TaAs2 in C2/m
functional: r2SCAN meta-GGA
average Ta-site bond length (11 nearest neighbors): 2.862 Å